| Crystal | Functional | Result |
|---|---|---|
| Ti(CH3C(CH2)CH3)(N(CH3)2)2Cl adsorbed on Al-terminated Al3Ti(110) | rev-vdW-DF2 | d(Ti–H) in the adsorbate 2.10 angstrom; longest carbon-carbon bond length in the adsorbate 1.54 angstrom; longest intra-adsorbate Ti-N bond length 2.36 angstrom; longest intra-adsorbate C-N bond length 1.49 angstrom; d(Ti–Cl) in the adsorbate 2.43 angstrom |
| Ti(C2H5)Br3 adsorbate on γ-phase TiAl(110) with Al termination | rev-vdW-DF2 | d(Ti–H) in the adsorbate 2.10 angstrom; carbon–carbon bond length in the adsorbate 1.54 angstrom |